First-principles data

| Compound | Space group | System | Theory | Remark | Result |
|---|---|---|---|---|---|
| Ta2Nb3C4 | No. 12 | dilute limit of Zn doping | r2SCAN meta-GGA | - | solution energy of Zn 2.42 eV; heat of solution of zinc at its solubility limit 2.49 eV; misfit volume of Zn 0.4 Å^3 |
| Hf2GeC | No. 194 | (10-10) slab | r2SCAN meta-GGA | - | vacuum work function 3.81 eV |
| Tc3Fe9Co | No. 1 | - | r2SCAN meta-GGA | - | shear modulus 85 GPa; E-modulus 223 GPa |
| Bi2SbTe3 | No. 164 | point defect V_Te (q = 0), tellurium chemical potential at its upper limit | r2SCAN+D4 | - | energy of formation 1.76 eV |
| AgAlTe2 | I-42d | - | r2SCAN+rVV10 | - | interband spacing to the next-higher band at the electron band edge 0.49 eV; smallest separation ΔE_min to the next band for near-edge hole states 0.12 eV; lowest hole effective mass in any crystal direction 0.41 m_0; mh* along the heaviest direction 0.70 m_0; depth of the highest opposite-spin valence state below the valence band maximum 0.00 eV; splitting between the top two valence bands at the VBM 0.19 eV |
| NiPdSi2 | No. 31 | - | r2SCAN meta-GGA | - | shear modulus 72 GPa; E-modulus 189 GPa |
| Bi2PdO4 | No. 130 | (111) slab | r2SCAN meta-GGA | - | surface energy per unit area 0.64 J m⁻² |
| Cs2GeTe3O12 | No. 166 | - | DD-RSH-CAM with spin-orbit coupling | - | calculated band-gap energy 4.02 eV |
| Zr10Sb7 | No. 51 | spin-restricted | r2SCAN meta-GGA | - | ΔHf -0.77 eV/atom |
| TaMo7 | No. 71 | - | r2SCAN meta-GGA | 56% if the elements aren't told apart | proportion of the equilibrium particle surface occupied by the dominant facet type 27.3 % |
| Li2HfMoO6 | Pc | neutral O vacancy | r2SCAN meta-GGA | unsure | change in net magnetic moment per vacancy 0.00 μB |
| TiZn4 | I4/m | no spin | r2SCAN+rVV10 | - | calculated band-gap energy 0.00 eV |